Simulation summary

Crystal	Symmetry	Theory	Result
monoclinic CuC6O2NH4	P21/c, No. 14	r2SCAN+rVV10	density 2.31 g/cm³; energy above competing phases 258 meV/atom; cohesive energy 5.25 eV/atom
triclinic CoSb3C8N8H20F24	P1, No. 1	r2SCAN+rVV10	density 2.77 g/cm³; energy above competing phases 219 meV/atom; cohesive energy 4.02 eV/atom
rhombohedral MgTlAs	R-3m, No. 166	optB86b-vdW	density 6.27 g/cm³; energy above competing phases 12 meV/atom; states at Fermi level 0.07 per eV per atom
tetragonal Li3Pd2Ga	I41/amd, No. 141	r2SCAN	density 6.08 g/cm³; energy above competing phases 3 meV/atom; cohesive energy 3.14 eV/atom; states at Fermi level 0.30 per eV per atom
triclinic Mn3FeS6	P1, No. 1	r2SCAN+rVV10	density 3.54 g/cm³; energy above competing phases 135 meV/atom; cohesive energy 4.10 eV/atom
rhombohedral La2Ni3Ge	R-3m, No. 166	r2SCAN	density 8.35 g/cm³; energy above competing phases 153 meV/atom; cohesive energy 4.66 eV/atom; states at Fermi level 0.82 per eV per atom
tetragonal NaAlTe2	I4/mcm, No. 140	r2SCAN+rVV10	density 4.42 g/cm³; energy above competing phases -5 meV/atom; cohesive energy 3.28 eV/atom
cubic Ni6Zn2B	Fm-3m, No. 225	r2SCAN+rVV10	density 8.64 g/cm³; energy above competing phases 39 meV/atom; cohesive energy 4.54 eV/atom; states at Fermi level 0.84 per eV per atom